DFT results

Crystal & Symmetry & System & Method & Remark & Total spin magnetic moment of the cell [μB] & Largest local magnetic moment (spin contribution) [μB] \\
\hline
Zn3Mg5O8 & I4/mmm, #139 & aluminum on the magnesium site (site 2 of 2), 1 out of 10 & hybrid DFT (HSE06) & doubtful & 0.250 & 0.042 \\